Crystal & Symmetry & Case & Method & Remark & Result \\
\hline
an O vacancy with added H near the interface of amorphous HfO2 on amorphous Al2O3 & - & 1.9 Å into the amorphous HfO2 from interface 1 & r2SCAN & one site in one model; the passivant doesn't stay bonded at the defect; a nearby site is lower; a lower state of another sort isn't counted; includes a wider rearrangement of the stack; the same calculation in HSE06 missed its lab check & ε(+3/+1) − E_VBM, a-HfO2 2.00 eV \\
single Re atom adsorbed on monolayer WS2 & - & - & HSE06+D3(BJ)//r2SCAN+rVV10 & the same calculation in r2SCAN+rVV10 missed its lab check on metal adatoms; the adatom is metastable, as it's lower once it enters or rearranges the surface & Ead, free-atom reference (negative for exothermic adsorption) -1.075 eV \\
clean m-ZrO2(-111) & - & C atom (bonded to N and 2 C; one of 2 alike) of intact adsorbed benzotriazole, θ = 0.75 nm⁻² & HSE06 ΔSCF on r2SCAN+rVV10 geometries & not checked against measurements & core-level C 1s binding-energy shift (relative to C bonded to N and 2 C in gaseous benzotriazole, a mean over 2 such atoms) 0.32 eV \\
amorphous 10:1:1 indium-gallium-zinc oxide & - & O atom (bonded to 3 In and 1 Zn; 2.81 Å from the defect) at interstitial H (charge -1; as H on metal; nearest metals Zn at 1.8 Å, In at 1.9 Å, In at 2.9 Å, In at 3.3 Å and In at 3.4 Å) & r2SCAN & not checked against measurements; a learned potential made the glass; the structure isn't a minimum in HSE06; usually not the lowest form at this charge; without the cell's charged background, about 0.2 eV higher per unit of positive charge; with the core hole its sign may differ & initial-state O 1s core-level binding energy shift relative to the O average in the defect-free film 0.03 eV; O 1s BE shift (initial state only, same atom, defective minus pristine) -0.04 eV \\
amorphous 1:4:1 indium-gallium-zinc oxide & - & O atom (bonded to 1 In, 1 Ga and 1 Zn; 3.46 Å from the defect) at an O vacancy (charge 0; the missing O was bonded to 2 Ga; nearest metals Ga at 1.7 Å, Ga at 1.7 Å, Zn at 2.7 Å, Ga at 2.9 Å and Zn at 3.1 Å) & r2SCAN & such values missed their lab check; a learned potential made the glass & ¹⁷O C_Q 5.87 MHz; asymmetry parameter η of the electric field gradient tensor 0.40 \\
elementary step TiF4* + SiCl3* → TiF3* + SiCl3F* on Si/Ti-terminated Ti5Si3(0001) & - & - & optB88-vdW//rev-vdW-DF2 & the same calculation in rev-vdW-DF2 missed its lab check; the program warned about an electronic state; the barrier may be too low, as DFT didn't follow the whole path; a much lower path may exist & activation energy relative to the separately adsorbed reactants 1.57 eV \\
MgO & Fm-3m & Hf on Mg's site, charge +1, 1 unpaired electron, no free-carrier scattering, 1e20 defects/cm³ & r2SCAN + T-matrix and Boltzmann transport & this method missed its lab check on dopants that give free carriers; leaves out scattering by the defect's spin or reorientation & average defect scattering rate of 2 THz phonons from mass contrast alone 8.5 ns⁻¹; average defect scattering rate of 3 THz phonons from mass contrast alone 320 ns⁻¹; average defect scattering rate of 4 THz phonons from mass contrast alone 230 ns⁻¹; average defect scattering rate of 6 THz phonons from mass contrast alone 48 ns⁻¹; average defect scattering rate of 8 THz phonons from mass contrast alone 27 ns⁻¹; average defect scattering rate of 12 THz phonons from mass contrast alone 22 ns⁻¹ \\
ordered In0.25Al0.75P & P-43m & antimony replacing aluminum (SbAl), chemically ordered alloy & DD-RSH-CAM & - & (2+/1+) thermodynamic transition level above the valence band edge 1.28 eV; (2+/1+) thermodynamic transition level below the conduction band edge 1.27 eV; (1+/0) thermodynamic transition level above the valence band edge 1.66 eV; (1+/0) thermodynamic transition level below the conduction band edge 0.89 eV; (0/1-) thermodynamic transition level above the valence band edge 2.40 eV; (0/1-) thermodynamic transition level below the conduction band edge 0.15 eV \\
dried amorphous SiO2, with strained, exposed Si and 1.4 free OH per nm² & - & Al atom (in C2H6Al; bonded to 2 C, and to 2 O of the surface) of the adsorbed product of the step O-H* + AlMe3 → O-AlMe2* + CH4, coverage 0.69 per nm² & HSE06 ΔSCF on r2SCAN+rVV10 geometries & its lab check passed, but had no case like this; one small patch, and a learned potential made the glass; the surface is metastable, as it has a lower form; its calibration, in a metal, may not carry over; the product may have lower forms & EB(Al 2p3/2) (adsorbate-free surface E_vac = 0, calibrated to one experimental line) 79.02 eV \\
amorphous In-Ga-Zn oxide (In:Ga:Zn = 2:1:2) & - & O atom (bonded to 3 In and 1 Zn; 2.53 Å from the defect) at an O vacancy with one H 2.1 Å away (charge -1; as H on metal; the missing O was bonded to 3 In and 1 Zn; the metals nearest to the vacant site are Zn at 1.7 Å, In at 1.7 Å, In at 2.1 Å, In at 2.6 Å and Zn at 3.6 Å) & r2SCAN & not checked against measurements; a learned potential made the glass; it may ionize in a larger cell; metals trap two of the electrons, and in HSE06 such forms are almost never as stable as charge +1; without the cell's charged background, about 0.2 eV higher per unit of positive charge; with the core hole its sign may differ & initial-state O 1s core-level binding energy shift relative to the O average in the defect-free film -0.19 eV; O 1s BE shift (initial state only, same atom, defective minus pristine) -0.27 eV \\
amorphous 3:2:1 indium-gallium-zinc oxide & - & Zn atom (bonded to 4 O; to 5 O without the defect; 2.50 Å from the defect) at an O vacancy with one H 2.3 Å away (charge -1; as H on metal; the missing O was bonded to 2 In and 2 Ga; the metals nearest to the vacant site are In at 1.8 Å, Ga at 2.2 Å, In at 2.4 Å, Ga at 2.4 Å and In at 2.8 Å) & r2SCAN & such values missed their lab check; a learned potential made the glass; metals trap two of the electrons, and in HSE06 such forms are almost never as stable as charge +1 & C_Q(⁶⁷Zn) 18.8 MHz; asymmetry parameter η of the electric field gradient tensor 0.77 \\
GaAs (F-43m) with P on 6.25% of the As sites (1.4×10²¹ cm⁻³) & - & periodic array of neutral dopants, at the undoped r2SCAN lattice, no spin-orbit coupling & r2SCAN & not checked against measurements & no. of free carriers per dopant (host conduction or valence band) 0.00 \\
amorphous ternary oxide containing gallium and zinc in a mole ratio of 2 to 1 & - & Zn atom (bonded to 4 O; 3.26 Å from the defect) at an O vacancy (charge +2; the missing O was bonded to 3 Ga; nearest metals Ga at 2.7 Å, Ga at 2.7 Å, Ga at 3.3 Å, Zn at 3.3 Å and Ga at 3.3 Å) & LAK on r2SCAN geometries & such values missed their lab check; a learned potential made the glass & C_Q(⁶⁷Zn) 40.3 MHz \\
polar o-phase (Pca21) Hf0.5Zr0.5O2 (010) film with 6 layers of metal ions and vacuum on both sides & - & clean slab, biaxial strain of -3%, polar axis along c, alternating Hf/Zr layers & r2SCAN+rVV10 & not checked against measurements; it may have no barrier to the lower form; only metastable & surface formation energy (mean of both faces, relative to the equally strained crystal) 2.22 J/m²; energy difference ΔE relative to the undeformed monoclinic (P21/c) bulk crystal 695.7 meV per cation; E_rel with respect to the lowest minimum located for this film 145 meV per cation; size of the vacuum-level shift from one face to the other 0.02 eV \\
β-phase Si3N4 (0001) surface with areal densities of 6.0 NH2/nm² and 6.0 NH/nm² & - & band of the Si-N stretch of NH2 bonded to Hf and Si (mixed with the Si-N stretch of NH bonded to Hf and Si; symmetric Si-N stretch of N bonded to Hf and two Si; the higher in wavenumber of 2 such; 2 modes per cell) at the reacting site after the step N-H* + N-HfCl3* → (N)2HfCl2* + HCl (earlier: HfCl4 binds at N-H and loses Cl as HCl), 1.5 nm² per periodic cell & PBEsol & not checked against measurements; another conformer than in r2SCAN+rVV10; the product may have lower forms & integrated IR absorption intensity per cell, polarised along the surface normal 38 km/mol \\
hydroxylated α-Al2O3 (0001) facet with bridge-bonded OH at a surface concentration of 15.3/nm² & - & surface Al atom (bonded to 5 O; 1.4 Å below the adsorbate-free surface's top heavy atom; one of 2 alike) beside reacted MoCl5 (turned into Cl5HMoO (with OH from the slab, with no bond to the surface)), θ = 0.73 nm⁻² & r2SCAN on r2SCAN+rVV10 geometries & other products may be lower & net Bader charge of the aluminum atom in the ground state 2.50 e; QTAIM charge of Al in the presence of the core hole, including the hole's charge 2.96 e; range (max − min) of Al 2p3/2 shifts over like atoms in the initial-state approximation 0.08 eV \\
NbAs & I41md & freestanding 0.69 nm (100) film, 4 layers of atoms, upper face decorated with ordered chlorine adatoms (2.4 nm⁻²), J ∥ [001], T = 300 K & RPBE on rescaled r2SCAN geometries & not checked against measurements; a slightly lower magnetic state may exist & Sharvin conductance per unit width with EF shifted by -0.2 eV 0.820 G₀/nm; Sharvin conductance per unit width with EF shifted by -0.1 eV 1.36 G₀/nm; Sharvin conductance per unit width with EF shifted by +0.1 eV 1.58 G₀/nm; Sharvin conductance per unit width with EF shifted by +0.2 eV 1.50 G₀/nm \\
Ru(EtCp)2 adsorbed on bare β-Mo2N(001) & - & coverage 0.69 × 10¹⁴ cm⁻², molecular state & r2SCAN+rVV10 & this method missed its lab check; partly dissociated, with a bond stretched by over 18%; the surface is metastable, as it has a lower form & E_ads (negative for stable adsorption) -2.91 eV \\
sphalerite-type AlN with Mg and Ge occupying 4.17% and 4.17% of the cation sublattice, respectively & - & relaxed lattice parameters and positions (zero stress), one Al44Mg2Ge2N48 SQS, no configurational averaging & r2SCAN & not checked against measurements & a-axis length 4.386 Å \\
amorphous HfO2 with 6.7 OH per nm², then modified (added HF: 0.8 per nm²) & - & recoil ejection of F from the surface, F recoil perpendicular to and away from the surface, site 0.48 Å below the outermost atom, 1 F–Hf surface bond, cell area 1.19 nm², 0 K & r2SCAN molecular dynamics & not checked against measurements; the fragment may still share charge with the slab where its flight was stopped; a learned potential made the glass & residual outward Ek of escaped F (est., E_recoil = 8.904 eV) 0.50 eV \\
clean Rh(111) & - & ordered monolayer of the phosphonic acid C11H23O3P (R-PO(OH)2 → RPO3H* + ½ H2, R = undec-10-enyl), Γ = 4.6 molecules nm⁻², 2/cell & r2SCAN+rVV10 on rev-vdW-DF2 geometries & this kind of calculation missed its lab check; such changes were mostly too negative & work function change upon coating -1.44 eV \\
non-crystalline Al2O3 layer over a non-crystalline InGa3Zn2O8 underlayer & - & Al atom (bonded to 4 O at 1.73 to 1.80 Å; 3.4 Å from the defect's centre; 2.3 Å into the amorphous Al2O3 from the interface) at an O vacancy (charge +2; 1.2 Å into the amorphous Al2O3 from the interface) in a stack & HSE06 ΔSCF & atoms' shifts narrowly missed their lab check; one small model of the interface; includes a wider rearrangement of the stack; atoms move off their sites; the frozen core made Al's shifts 12% off in test molecules & Al 2p binding energy shift with respect to the same atom without the defect 0.97 eV \\
gas-phase ligand exchange between WH3Cl3 and SiH4 to form WH4Cl2 and SiH3Cl & - & - & ωB97X-D3(BJ) & - & ΔSr(T = 298 K, P = 1 bar) 25.7 J/(mol K); reaction zero-point energy change ΔE_ZPE 1.9 kJ mol⁻¹ \\
zinc-blende Si0.5Ge0.5 & - & cobalt interstitial defect (Co_i), an ordered alloy, charge +1, spin 1, about Td symmetry, nucleus: Ge with 4 Si at 2.40 to 2.44 Å and 1 Co at 2.81 Å, 2.81 Å from the atom with the most spin, mean of 6 alike & r2SCAN on HSE06 geometries & the isotropic part lacks core polarization & ⁷³Ge isotropic HF parameter a -4.37 MHz; uniaxial part (A∥ − A_iso)/2 of the Ge-73 hyperfine tensor 0.32 MHz \\
β-Ga2O3 & C2/m & Gd on Ga's site, octahedral Ga site, neutral, 1e20 defects/cm³ & PBEsol (partly with r2SCAN force constants) + T-matrix and Boltzmann transport & the same calculation in r2SCAN missed its lab check & average defect scattering rate of 1.5 THz phonons from mass contrast alone 1.1 ns⁻¹; average defect scattering rate of 2 THz phonons from mass contrast alone 6.0 ns⁻¹; average defect scattering rate of 3 THz phonons from mass contrast alone 54 ns⁻¹; average defect scattering rate of 4 THz phonons from mass contrast alone 45 ns⁻¹; average defect scattering rate of 6 THz phonons from mass contrast alone 19 ns⁻¹ \\
clean AlN(10-10) surface & - & ordered monolayer of the carboxylic acid C9H18O2 (R-COOH → RCOO* + H*, R = octyl, H* on a surface anion), Γ = 2.59 molecules nm⁻², 2/cell & optB88-vdW on rev-vdW-DF2 geometries & not checked against measurements & SAM formation energy per molecule vs the unfunctionalized surface and gas-phase precursor (negative if exothermic) -5.42 eV \\
Si & - & silver at a substitutional site (AgSi), charge +1, spin 1, about Cs symmetry, nucleus: Si with 4 Si at 2.34 to 2.38 Å, 6.09 Å from the atom with the most spin & HSE06 & the ground state is unsure & Voronoi spin population of the atom 0.016 electrons; local s-channel spin population (PAW-sphere projection) 0.001 electrons; atomic p spin population ρp (PAW sphere) 0.007 electrons \\
reaction MoCp(CO)2(NO)* → MoCp(CO)2* + NO* on Mo(321) precovered with 10.8 H per nm² & - & slab cell with a surface area of 1.67 nm² & harmonic transition-state theory on optB88-vdW//rev-vdW-DF2 & the same calculation in rev-vdW-DF2 missed its lab check on clean surfaces' barriers; a lower path, on which other bonds change too, may exist; may be too fast, as any rise to the separated fragments isn't counted & log10 of the reactive sticking coefficient at 300 °C, neglecting site blocking by the layer 0.0 \\
Si(CH3)3(OC(CH3)(CHC(CH3)(O)))* → acac* + Si(CH3)3* on Co(0001) & - & acac: acetylacetonate & rev-vdW-DF2 & - & stretched O-Si bond length in the TS geometry (bond breaking) 2.06 Å; rigid-slab imaginary frequency at the first-order saddle point, given as a positive number 169 cm⁻¹; net charge on the adsorbate at the saddle point (Bader partitioning) -0.91 e; change in forward activation energy on including zero-point energy -0.03 eV \\
a shorted capacitor of polar (Pca21) HfO2 (111) between Ag(111) electrodes & - & 6 cation planes thick, fcc Ag strained to fit the film, abrupt single-domain model, polarization counted from cubic fluorite & RPBE on r2SCAN+rVV10 geometries & the same calculation in r2SCAN+rVV10 missed its lab check; the electrode is strained by up to 7.0%; an electrode reconstructed; includes any change in the interface's bonding & Φn(P away from electrode) − Φn(P toward electrode) 0.57 eV \\
bare Re(0001) & - & N atom (in C2H6N; bonded to 2 C, and to 2 Re of the surface) of the adsorbed product of the step SiMe3(NMe2) → SiMe3* + NMe2*, coverage 0.95 per nm² & r2SCAN+rVV10 & the product may have lower forms & r(N-C) 1.47 Å; N–Re bond length to the surface 2.19 Å; vertical offset Δz from the highest non-H atom of the pre-adsorption surface 1.8 Å \\
MoC & P-6m2 & platinum diffusion by exchange with a vacancy, occupying the C lattice site, associated with a missing C atom & optB86b-vdW on r2SCAN geometries & the same calculation in r2SCAN missed its lab check; an upper bound & activation energy of diffusion at a fixed vacancy concentration 2.12 eV \\